Calculated properties

Task: estimate the PBEsol result for the (1 1 0) facet of NiCoSe₄ [P2/m] (5.8-Å-thick slab).
Answer: surface energy 0.45 J/m2

Task: estimate the PBEsol result for Bi on the Te site (next to 3 Nb) in WNbS₂Te₂ [P3m1] (dopant: Bi, 25%) (remark: doubtful).
Answer: density of states within about 0.4 eV of the Fermi level 0.413 states/eV per atom